Calculated properties

When the nearest metal to an H on metal at an O vacancy holding two H (charge +2) in amorphous In-Ga-Zn oxide (In:Ga:Zn = 3:2:1) is calculated with r2SCAN ΔSCF (remark: not checked against measurements; a learned potential made the glass), the scatter (1σ) of the core-level Ga 2p binding-energy shift (over 4 sites where that is Ga) is 0.10 eV.